Calculated properties

NH₂* → NH* + H* on the Si-terminated (10-11) surface of hexagonal MoSi₂
functional: RPBE//rev-vdW-DF2
activation barrier relative to the adsorbed reactant: 1.44 eV

gas-phase reaction B(NEtMe)3 → B(NHMe)(NEtMe)2 + C2H4
functional: PBE0-D3(BJ)
remark: not checked against measurements
ΔrH(298 K): 88.4 kJ/mol
ΔrS(298 K, 1 bar): 182 J/(mol K)

H₂SO₄-assisted Si-O hydrolysis step in aqueous etching of SiO₂ (modeled by the SiF₃-OSi(OH)₃ cluster), 3 extra explicit H2O, [preassociated etchant] = 1 M, associative mechanism
functional: PBE0-D3(BJ)/SMD//B3LYP-D4
remark: this method missed its lab check; the change with temperature is unreliable
lg(k/s⁻¹) per bond from Eyring theory at 80 °C and c(preassociated etchant) = 1 mol/L: 3.6
lg(k/s⁻¹) per bond from Eyring theory at 160 °C and c(preassociated etchant) = 1 mol/L: 3.4

a-Si₃N₄ surface bearing 4.3 NH₂ groups and 4.3 NH groups per nm², reaction C6H5S* + H2 → PhSH + H* at a full inhibitor layer of benzenethiol (bound by PhSH + NH2* → C6H5S* + NH3; 3.4 per nm²), cell footprint 1.16 nm²
functional: ωB97M-V//r2SCAN+rVV10
remark: r2SCAN+rVV10 missed its lab check on layers' densities and losses; its edge-sharing tetrahedra may be unusually reactive; one patch of a glass that a learned potential made; the slab has a lower form
activation energy from the adsorbed state: 2.50 eV
apparent activation energy relative to the separated reactants: 2.42 eV
reaction energy to the adsorbed products, relative to the separated reactants: 0.27 eV
ΔEr for non-interacting reactants going to non-interacting products: 1.15 eV
by-product desorption energy: 0.89 eV

interstitial H near the interface of HfO2/SiO2 on Si0.5Ge0.5(001) strained to Si, 3.0 Å into the amorphous SiO2 from interface 2, the first interface of SiO2 with HfO2, bonded to 1 O at charge +1, bonded to 1 Si at charge -1
functional: TASK
remark: one site in one model; one charge is only metastable; a lower state of another sort isn't counted; the same calculation in HSE06 missed its lab check
E(+1/-1) − EV, with EV of Si₀.₅Ge₀.₅: -0.75 eV

rutile tin dioxide, substitutional Zr impurity at the Sn site, in the q = 0 charge state
functional: r2SCAN
remark: such values missed their lab check
initial-state O 1s core-level shift (CLS) in binding energy vs. pristine bulk, mean over 6 atoms 2.1 Å from the defect centre: -0.18 eV
initial-state O 1s core-level shift (CLS) in binding energy vs. pristine bulk, mean over 4 atoms 3.6 Å from the defect centre: 0.01 eV
initial-state O 1s core-level shift (CLS) in binding energy vs. pristine bulk, mean over 2 atoms 4.7 Å from the defect centre: -0.03 eV

γ-indium monoselenide in R3m, No. 160, W in an interstitial position
functional: HSE06
remark: a lower state may be missing; spin-orbit coupling matters here, and is left out; less sure for a partly filled d or f shell; this method missed its lab check
transition level (3+/0) above Ev: 0.68 eV
transition level (3+/0) below Ec: 0.47 eV

antipolar Pbca phase of HfO₂ with Sr substituted on 3.12% of the cation sites and 1.56% of the O sites vacant for charge compensation, +1% biaxial strain relative to the polar phase's (111) plane, lowest-energy orientation for this phase, one Hf₃₁SrO₆₃ SQS cell
functional: r2SCAN+rVV10
effective coordination number of Sr: 6.5
average bond length of Sr: 2.472 Å
effective coordination number of Hf: 6.7
average bond length of Hf: 2.137 Å
effective coordination number of O: 3.4
average bond length of O: 2.137 Å

reaction CoCp(CO)2* + H* → Co(CO)2* + CpH* on Al/Co-terminated CoAl(110)
functional: rev-vdW-DF2
remark: this method missed its lab check; the program warned about an electronic state; only an estimate, as no saddle converged
Ea relative to separately adsorbed reactants: 1.45 eV

a 5-atom Mo cluster on Rh(111), unreacted with the surface
functional: RPBE
remark: the same calculation in r2SCAN+rVV10 missed its lab check
energy of the heaped or upright form less the flat-lying form: 0.88 eV

C dangling bond (three Si back bonds) near the interface of SiO₂ with the polar faces of 4H-SiC, depth 1.0 Å in the 4H-SiC, SiO₂ on C-face (000-1), interface 2
functional: r2SCAN
remark: one site in one model; shallow levels aren't counted
thermodynamically stable charge state with EF at the 4H-SiC valence band maximum: 0.00 e
stable charge q for a Fermi energy at the 4H-SiC conduction-band edge: -1 e

gas-phase oxygen atom transfer (OAT) reaction of Ru(C₆H₆) with N₂O forming RuO(C₆H₆) and N₂
functional: r2SCAN-D4 on a saddle from the learned potential OrbMol-v2
remark: not checked against measurements; DFT didn't confirm this saddle
transition-state electronic energy relative to the separated reactants (triplet path, step 1 of 2): -36.3 kJ/mol

silicon carbide in P6₃mc, No. 186, silicon interstitial at the 90-degree Si-core basal-plane Shockley partial, 4H polytype, Burgers vector 1/3⟨1-100⟩, line along ⟨11-20⟩, glide plane (0001), core structure: glide set, with the double-period reconstruction, one defect per 12.3 Å of line
functional: r2SCAN
remark: this method missed its lab check in Si
defect–dislocation binding energy at midgap EF, q = +1 at the core and q = +2 in the bulk, positive for attraction: 4.29 eV
Eb to the dislocation (q = +2, Eb > 0 attractive): 3.92 eV
Eb to the dislocation (q = +1, Eb > 0 attractive): 5.10 eV
Eb to the dislocation (q = 0, Eb > 0 attractive): 4.96 eV

MoCl₅ adsorbate on a bare silicon (100) substrate, p(2×2) buckled-dimer surface, intact molecule, surface coverage 0.85 nm^-2
functional: ωB97M-V//r2SCAN+rVV10
remark: the same calculation in r2SCAN+rVV10 missed its lab check; at best metastable, as a reacted form is lower in r2SCAN+rVV10
adsorption energy, negative when adsorption is favourable: -5.42 eV

AlN(10-10), with one OH on each top Al and one H on each top N, after adsorbing 8.6 HF per nm², simulation cell with a 0.93 nm² cross-section parallel to the surface
functional: r2SCAN+rVV10
remark: a rebuilt layer, which a real surface needn't reach; from a provisional projection; the starting surface has a lower form
avg. ICOHP (Al–N back bonds, intact), before modification, surface Al binding 1 added F: -5.43 eV
ICOHP_avg,after of retained Al–N back bonds for surface Al coordinated by 1 added F: -5.09 eV

B2 nickel monoaluminide in Pm-3m, No. 221, substitutional Cr impurity at the Ni site
functional: PBEsol
remark: not checked against measurements
change in defect formation energy at -1.5% volumetric strain under hydrostatic deformation: 61 meV
change in defect formation energy at +1.5% volumetric strain under hydrostatic deformation: -62 meV
ΔEf at +2% biaxial strain in the (001) plane: -88 meV
change in defect formation energy at -1% strain under uniaxial stress along [100]: 6 meV
change in defect formation energy at +1% strain under uniaxial stress along [100]: -11 meV

a parallel bilayer of WS2 in AbA BcB stacking, sites lettered from the bottom, anions in capitals, in an applied vertical field D/ε0, positive upward, atoms held fixed, steps are vacuum above minus below, without the applied field's own drop
functional: LDA
remark: not checked against measurements
step in electrostatic potential at an applied E-field of 2 V nm⁻¹: 1984.7 mV

3C polytype of SiC (F-43m) with phosphorus substituting for 3.12% of the carbon at a dopant density of 1.5×10²¹ cm⁻³, neutral dopants on a regular lattice, r2SCAN cell of the dopant-free crystal, SOC off
functional: HSE06 on r2SCAN geometries
remark: this method missed its lab check
EF relative to the VB edge: 2.709 eV
optical effective mass of the conduction electrons: 0.355 mₑ
unscreened Drude plasma energy: 2.42 eV

graphite cut parallel to the (0001) plane, one impact of a neutral 5 eV Ar atom, snapshot at maximum force on the projectile, 45° off normal, 0 K slab, initial line of flight 2.00 and 1.01 Å from two outermost-layer C atoms
functional: r2SCAN molecular dynamics
remark: the total energy wasn't well conserved; one trajectory, not a mean
E_kin,proj: 2.61 eV

pristine NiSi(010) in the Pnma setting with b as the smallest lattice parameter, Cl atom (in Cl3Ti; bonded to Ti, and to Ni of the surface) of reacted TiCl4 (split into Cl3Ti (on Ni and Si) and Cl (on Si)), surface coverage 0.89 nm⁻²
functional: PBEsol ΔSCF on r2SCAN+rVV10 geometries
remark: not checked against measurements; the thin slab distorts; the surface is metastable, as it has a lower form; other products may be lower
Cl 2p3/2 binding energy shift relative to Cl bonded to Ti in gas-phase TiCl₄ (work function of the adsorbate-free surface added): -2.78 eV

N dangling bond (backed by two Si) with added H near the interface of SiO2 on Si3N4, within non-crystalline Si₃N₄, 5.1 Å from interface no. 1
functional: r2SCAN
remark: one site in one model; this method missed its lab check
N–H separation at charge state 0: 1.014 Å
harmonic N-H stretch wavenumber, charge state 0: 3510 cm^-1
N-H stretching-mode wavenumber including anharmonicity, charge state 0: 3364 cm^-1
harmonic ν̃(N–D) for defect charge 0: 2565 cm^-1
anharmonic N–D stretching-mode wavenumber (q = 0): 2486 cm^-1

a-Ga₂O₃ + 1 H2O (incorporated molecularly or as 2 OH), at a site beside a void where it rests at charge 0 as two hydroxyls, with O bonded to Ga at 1.92 Å, Ga at 1.94 Å, and O bonded to Ga at 1.88 Å, Ga at 1.95 Å
functional: DD-PBE0
remark: a learned potential made the glass; not checked against measurements, and a related check on crystals missed; one site in one model
energy of two hydroxyls relative to the intact molecule: -0.74 eV

the aqueous equilibrium [Sb(OH)4]⁻ + C6H6O2 ⇌ [Sb(C6H4O2)(OH)2]⁻ + 2 H2O, ligand, in any protonation state: catecholate
functional: PBE0-D3(BJ)/SMD//B3LYP-D4 with 12 explicit outer waters
remark: not checked against measurements, and ωB97M-V/SMD's mean absolute error on binding constants is 1.8 log units
decadic logarithm of Keq at 25 °C: 9.9

gaseous WF2Cl⁺, triplet, cation of: chlorodifluorotungsten
functional: r2SCAN-D4//ωB97X-D3(BJ)
remark: the singlet is spin-contaminated, so the true gap may differ much; a ground state's spin is unsure
singlet–triplet splitting ΔEST (singlet minus triplet, no ZPE): 0.05 eV